crystal; symmetry; system; method; remark; result
Zr3TiTe8; R-3m; at 1 GPa; r²SCAN; doubtful; DOS within ~0.4 eV of EF 0.304 states/eV per atom
TaMo15; Pm-3m; +1.5% biaxial strain in the (001) plane; GGA-PBEsol; -; "DOS within ~0.4 eV of EF 0.612 states/eV per atom; mean in-plane stress (negative in compression) 7.928 GPa"
Sn2MnTe4; C2/m; spins up-up-down; optB86b-vdW; -; "DOS within ~0.4 eV of EF 0.456 states/eV per atom; spin polarization near EF 4.99 %; maximum local spin moment 3.570 μ_B; relative total energy (ferromagnetic start = 0) -8.689 meV per Mn atom"
Zr₄Cu₃Ni₅Sn₄; P4̄3m, no. 215; constrained to the Zr₄Ni₅Ag₃Sn₄ lattice; LDA; -; DOS within ~0.4 eV of EF 0.395 states/eV per atom